| formula | space group | functional | lowest optical phonon at the zone centre (negative if imaginary) [cm⁻¹] |
|---|---|---|---|
| tetragonal PdNiSn4 | P4/mmm, no. 123 | HSEsol | 76.82 |